Simulation summary

compound  case  functional  remark  result
(2×1)-reconstructed Si(100) surface with one Si–NH2 and one Si–H per dimer, all Si–NH2 on the same side of the row  C atom (in C5H8O2; bonded to 3 H and C; one of 2 alike) of reacted acetylacetone (enol) (inserted into a surface Si-Si bond), areal coverage of 0.85 per square nanometer  HSE06 ΔSCF on r²SCAN+rVV10 geometries  not checked against measurements; other products may be lower  C 1s core-level shift with respect to C bound to 3 H and one C in gas-phase acetylacetone, 1.49 Å from its non-hydrogen neighbour -1.81 eV
sixth transition state in the aqueous cleavage of the Si-N bond of Si(NHSiH3)2(NH2)-NH2 (a cluster model of silicon nitride) by water (helped by H2PO4⁻)  3 further explicit waters, etchant at 1 mol/L, associative path; at this point: Si-N breaks  ωB97M-V/SMD//B3LYP-D4  -  Wiberg bond index of the Si–N bond to the leaving group 0.12; IAO net charge q(Si) of the central atom 1.79 e; q_IAO(leaving N) -0.84 e
free-standing monolayer h-BN with a four-atom hole (one N and its three neighbours) whose 6 rim atoms each carry one H, plus one adsorbed Ga atom  -  RPBE on r²SCAN+rVV10 geometries  the same calculation in r2SCAN+rVV10 missed its lab check  E_bind at the most favourable binding site, free-atom reference, positive when bound 0.07 eV; transition-state energy for penetration relative to the free atom 1.17 eV; energy at the most stable site relative to an adatom on the pristine sheet -0.15 eV; E_TS for penetration vs. adatom on the pristine sheet 1.10 eV
clean (100) surface of Si0.5Ge0.5 with a p(2×2) arrangement of buckled dimers  recoil ejection of Si from the surface, T = 0 K, cell area A = 1.22 nm², E_recoil = 6.391 eV, outward and ⊥ surface, Si bound to 3 substrate Ge atoms, height −0.88 Å relative to the topmost atom, single trajectory  r²SCAN molecular dynamics  -  ΔE_pot at 8.21 fs 0.66 eV; ΔE_pot at 17.22 fs 1.70 eV; ΔE_pot at 25.4 fs 2.14 eV; ΔE_pot at 36.09 fs 3.11 eV; ΔE_pot at 49.08 fs 4.29 eV; ΔE_pot at 66.27 fs 5.12 eV
N dangling bond (backed by two Si) with O in place of the N near the interface of Si4O5N2 on Si(001)  in the amorphous Si4O5N2, 4.5 Å away from interface 2  HISS  one site in one model; not checked against measurements  passivation reaction energy (negative if exothermic) exchanging atoms with O2 molecules and N2 molecules (Fermi level at mid-gap of Si) -4.50 eV
C2H6* → C2H5* + H* on Mo(111)  -  optB88-vdW//rev-vdW-DF2  not checked against measurements  ΔE_rxn (species adsorbed separately) -0.30 eV
clean silicon(001)-2×1 with its top two layers of germanium  neutral Sb atom on Si's site, 2.36 nm² slab cell  r²SCAN+rVV10  this method missed its lab check; may include the trapping of the dopant's carrier  energy change on moving the atom from the ninth to the third layer, between dimer rows -0.45 eV; E_seg, 9th → 4th layer, between dimer rows (negative if favorable) -0.36 eV; fourth-layer segregation energy under a dimer row, referenced to the ninth layer, negative if favourable -0.20 eV; segregation energy to the 6th atomic layer from the 9th (negative = energetically favored) -0.16 eV
the gas-phase dissociative ionization e⁻ + AlMe2(acac) → AlMe(acac) + CH3⁺ + 2 e⁻  acac: acetylacetonato  r²SCAN-D4//ωB97X-D3(BJ)  not checked against measurements  thermochemical onset at 0 K 13.63 eV
ZB GaAs  substitutional P on the As site, charge state q = 0  r²SCAN + T-matrix and Boltzmann transport  this method missed its lab check  defect density required to reduce the lattice thermal conductivity by 10% at 300 K 7.7e+19 cm^-3
fragmentation of adsorbed CHCHC into CHC and CH adspecies on Si-terminated NiSi2(111)  -  harmonic transition-state theory on rev-vdW-DF2  this method missed its lab check on barriers; a much lower path may exist  log10 of the forward rate constant in s⁻¹ at 200 °C -14.0; log10 of the forward rate constant in s⁻¹ at 300 °C -9.3; log10 of the forward rate constant in s⁻¹ at 400 °C -5.9; log₁₀(k_−1/s⁻¹), reverse step, per site with θ = 1 for each reacting adsorbate, T = 300 °C 3.3
unpassivated GaN(10-10) surface  etch step PF3(g) → F (on 1 Ga) + PF2 (on 1 Ga and 1 N) (PF3 breaking its P-F bond), periodic slab with a lateral area of 0.99 nm²  HSE06-D3(BJ)//r²SCAN+rVV10  not checked against measurements; the path starts from an adduct  binding energy of the reactant to the surface (negative if bound) -0.74 eV
amorphous Ta2O5 surface with an OH density of 4.7 nm⁻²  reaction O-H* + HfCl4 → O-HfCl3* + HCl at a full inhibitor layer of butanethiol (bound by BuSH + OH* → C4H9S* + H2O; 3.1 per nm²), less one molecule per cell,, 1.27 nm² slab cell, gas phase at 10 Pa  transition-state theory on rev-vdW-DF2//r²SCAN+rVV10  not checked against measurements; an unconfirmed saddle; one patch of a glass that a learned potential made; the slab has a lower form; with estimated vibrations  Arrhenius activation energy of the surface reaction starting from the adsorbed state at 250 °C 0.71 eV; log10 of the forward rate constant from the adsorbed state (s⁻¹) at 250 °C 6.3; log10(k_rev/s⁻¹) at 250 °C 12.3; log10 of the reaction probability per impingement at T = 250 °C 0.0
elementary step N2H4* → 2NH2* on the Ru(10-11) surface  -  optB88-vdW//rev-vdW-DF2  not checked against measurements  ΔE_rxn (species adsorbed separately) -2.13 eV
clean RuAl(110) slab  surface Ru atom (bonded to 6 Al and 4 Ru, and to Si of the adsorbate; 0.1 Å below the adsorbate-free surface's top heavy atom) beside intact adsorbed SiF4, areal coverage of 1.00 per square nanometer  RPBE ΔSCF on r²SCAN+rVV10 geometries  its lab check passed, but had no case like this; partly dissociated, with a bond stretched by over 18%; at best metastable, as a reacted form is lower  Ru 3d5/2 binding energy shift relative to the substrate peak 0.09 eV
the reaction SiClI2* → SiClI* + I* on Si-terminated TaSi2(10-12)  -  rev-vdW-DF2  not checked against measurements; the surface itself rearranges  ΔE_rxn (species adsorbed separately) -0.41 eV
gas-phase reaction InCl2Br → InCl2 + Br  -  a collision-limit estimate on ωB97M(2)//PBE0-D3(BJ)  not checked against measurements  upper limit of log10 k∞ (k∞ in s⁻¹) at 200 °C -17.9; upper limit of log10 k∞ (k∞ in s⁻¹) at 300 °C -11.8; upper limit of log10 k∞ (k∞ in s⁻¹) at 400 °C -7.6